When the gallium nitride GaN (P6₃mc) (wurtzite, (112̄0)[0001] shear, all other stress components relaxed) is calculated with r²SCAN (remark: past the first instability in r2SCAN), the minimum eigenvalue of the acoustic tensor at 35% shear strain is -17.5 GPa.
When Ir (Fm-3m) (in shear on (001) along [100], other stresses relaxed) is calculated with r²SCAN, the minimum eigenvalue of the acoustic tensor at 7% shear strain is 144.9 GPa and the minimum eigenvalue of the acoustic tensor at 10.5% shear strain is 85.4 GPa.
We ran r²SCAN on GaAs (F-43m) (under a constant hydrostatic pressure of 8 GPa, in shear on (111) along [11-2], other stresses relaxed, stress and strain counted from the hydrostatic state) and found that its minimum eigenvalue of the acoustic tensor at 24.5% shear strain is 4.2 GPa.
When Mo (Im3̄m) (pure shear stress on the (110) plane in the [001] direction) is calculated with r²SCAN, the minimum eigenvalue of the acoustic tensor at 28% shear strain is 25.4 GPa.
We ran r²SCAN on Ru (P6₃/mmc) (under uniaxial strain perpendicular to (101̄0), in-plane lattice parameters fixed) and found that its smallest Christoffel matrix eigenvalue ρv² over all directions at 9% tensile strain is 100.2 GPa and its smallest Christoffel matrix eigenvalue ρv² over all directions at 12% tensile strain is 73.2 GPa.
When the ruthenium silicide RuSi (Pm3̄m) (stretched along [110], otherwise unconstrained) is calculated with r²SCAN, the smallest Christoffel matrix eigenvalue ρv² over all directions at 5% tensile strain is 66.0 GPa.
When SiC (P63mc) (4H polytype, in uniaxial strain normal to (0001), lateral lattice held) is calculated with r²SCAN, the smallest Christoffel matrix eigenvalue ρv² over all directions at 12% tensile strain is 113.4 GPa.
We ran r²SCAN on the molybdenum silicide MoSi₂ (I4/mmm) (C11b-type structure, fully relaxed shear deformation in the (010)[100] system) (remark: past the first instability in r2SCAN) and found that its minimum eigenvalue of the acoustic tensor at 17.5% shear strain is 86.8 GPa, its minimum eigenvalue of the acoustic tensor at 21% shear strain is -2166.2 GPa and its minimum eigenvalue of the acoustic tensor at 24.5% shear strain is 15.0 GPa.
We ran r²SCAN on the titanium nitride TiN (Fm3̄m) (pure shear stress on the (001) plane in the [110] direction) and found that its minimum eigenvalue of the acoustic tensor at 24.5% shear strain is 32.4 GPa.
We ran r²SCAN on Al (Fm3̄m) (pure shear stress on the (111) plane in the [112̄] direction) (remark: past the first instability in r2SCAN) and found that its minimum eigenvalue of the acoustic tensor at 17.5% shear strain is 6.7 GPa.
When the cobalt silicide CoSi₂ (Fm3̄m) (fluorite-type structure, in uniaxial strain normal to (111), lateral lattice held) is calculated with r²SCAN, the smallest Christoffel matrix eigenvalue ρv² over all directions at 18% tensile strain is 41.3 GPa and the smallest Christoffel matrix eigenvalue ρv² over all directions at 24% tensile strain is 39.7 GPa.
When LiNbO3 (R3c) (LiNbO3-type structure, in shear on (01-12) along [01-1-1], other stresses relaxed) is calculated with r²SCAN, the minimum eigenvalue of the acoustic tensor at 15.8% shear strain is 2.8 GPa.
We ran r²SCAN on the zirconium nitride ZrN (Fm3̄m) (pure shear stress on the (111) plane in the [112̄] direction) and found that its minimum eigenvalue of the acoustic tensor at 21% shear strain is 69.7 GPa and its minimum eigenvalue of the acoustic tensor at 24.5% shear strain is 47.6 GPa.
When SiO2 (P3121) (α-quartz structure, in shear on (0001) along [-12-10], other stresses relaxed) is calculated with r²SCAN (remark: the indices depend on the axes' setting, which may be turned 180° about c from the usual one; past the first instability in r2SCAN), the minimum eigenvalue of the acoustic tensor at 14% shear strain is -8.0 GPa.
We ran r²SCAN on Pt (Fm-3m) (in shear on (111) along [11-2], other stresses relaxed) (remark: a lower, probably false magnetic state was set aside; run without spin, though a magnetic state lies lower at the highest stress) and found that its minimum eigenvalue of the acoustic tensor at 4.4% shear strain is 5.5 GPa.
When the titanium silicide TiSi₂ (Fddd) (C54 cell with b < a < c, fully relaxed shear deformation in the (011)[01̄1] slip system) is calculated with r²SCAN, the minimum eigenvalue of the acoustic tensor at 21% shear strain is 4.5 GPa.
We ran r²SCAN on the gallium phosphide GaP (F4̄3m) (stretched along [111], otherwise unconstrained) and found that its smallest Christoffel matrix eigenvalue ρv² over all directions at 15% tensile strain is 6.8 GPa.
When ZrO2 (P42/nmc) (tetragonal structure, in tension along [001], other stresses relaxed) is calculated with r²SCAN, the smallest Christoffel matrix eigenvalue ρv² over all directions at 2.5% tensile strain is 7.3 GPa.
When the magnesium oxide MgO (Fm3̄m) (pure shear stress on the (110) plane in the [001] direction) is calculated with r²SCAN (remark: past the first instability in r2SCAN), the minimum eigenvalue of the acoustic tensor at 31.5% shear strain is -2.7 GPa.
We ran r²SCAN on the hafnium nitride HfN (Fm3̄m) (pure shear stress on the (001) plane in the [110] direction) and found that its minimum eigenvalue of the acoustic tensor at 24.5% shear strain is 38.6 GPa.
We ran r²SCAN on C (Fd3̄m) (hydrostatic tensile loading) and found that its effective elastic constant of the slowest sound wave at a mean linear strain of 14% is 126.9 GPa.
When Rh (Fm3̄m) (biaxial tension, εxx = εyy, σzz = 0, z ⊥ (110)) is calculated with r²SCAN (remark: run without spin, though a magnetic state lies lower at the highest stress; past the first instability in r2SCAN), the minimum acoustic tensor eigenvalue ρv² under 10% biaxial strain is 42.9 GPa and the minimum acoustic tensor eigenvalue ρv² under 12% biaxial strain is 25.7 GPa.
When the nickel silicide NiSi (Pnma) (MnP-type, b < a < c, uniaxial compression along [010], all other stress components relaxed) is calculated with r²SCAN, the ρv² of the softest acoustic phonon as q → 0 (compressive strain ε = 4%) is 17.4 GPa.
We ran r²SCAN on the indium arsenide InAs (F4̄3m) (stretched along [110], otherwise unconstrained) and found that its smallest Christoffel matrix eigenvalue ρv² over all directions at 20% tensile strain is 4.2 GPa.
When Nb (Im3̄m) (stretched along [110], otherwise unconstrained) is calculated with r²SCAN (remark: the structure may change to another form before the highest stress), the smallest Christoffel matrix eigenvalue ρv² over all directions at 7.5% tensile strain is 13.1 GPa and the smallest Christoffel matrix eigenvalue ρv² over all directions at 12.5% tensile strain is 1.0 GPa.
When Ta (Im3̄m) (pure shear stress on the (110) plane in the [001] direction) is calculated with r²SCAN (remark: past the first instability in r2SCAN), the minimum eigenvalue of the acoustic tensor at 17.5% shear strain is 22.8 GPa and the minimum eigenvalue of the acoustic tensor at 28% shear strain is -10.7 GPa.
When Cu (Fm3̄m) (biaxial tension, εxx = εyy, σzz = 0, z ⊥ (110)) is calculated with r²SCAN, the minimum acoustic tensor eigenvalue ρv² under 6% biaxial strain is 3.6 GPa.
When Ge (Fd3̄m) (constant hydrostatic P = −2 GPa, tension ∥ [100], other σij relaxed, σ and ε referenced to the state under P alone) is calculated with r²SCAN, the smallest Christoffel matrix eigenvalue ρv² over all directions at 25% tensile strain is 10.0 GPa.
We ran r²SCAN on the indium phosphide InP (F4̄3m) (under uniaxial compression along [111], all other stress components relaxed) and found that its ρv² of the softest acoustic phonon as q → 0 (compressive strain ε = 20%) is 7.6 GPa.
We ran r²SCAN on the platinum silicide Pt₂Si (I4/mmm) (stretched along [110], otherwise unconstrained) and found that its smallest Christoffel matrix eigenvalue ρv² over all directions at 2.1% tensile strain is 7.3 GPa.
When W (Im3̄m) (biaxial tension, εxx = εyy, σzz = 0, z ⊥ (111)) is calculated with r²SCAN (remark: past the first instability in r2SCAN), the minimum acoustic tensor eigenvalue ρv² under 12% biaxial strain is 35.8 GPa, the minimum acoustic tensor eigenvalue ρv² under 14% biaxial strain is 27.0 GPa and the minimum acoustic tensor eigenvalue ρv² under 16% biaxial strain is 20.3 GPa.
When RuAl intermetallic (Pm3̄m) (pulled along [111] under a steady isostatic pressure of 8 GPa, otherwise free to deform, stress and strain zeroed after pressurization) is calculated with r²SCAN (remark: run without spin, though a magnetic state lies lower at the highest stress; past the first instability in r2SCAN), the smallest Christoffel matrix eigenvalue ρv² over all directions at 15% tensile strain is 30.3 GPa.